At the rev-vdW-DF2 level, one Ru-for-Si substitution 5.3 Å deep in ZrSi₂(021) with Si termination (b > a > c, Ru off-site after relaxation) shows a distance between Ru and the closest Zr atom of 2.87 angstrom.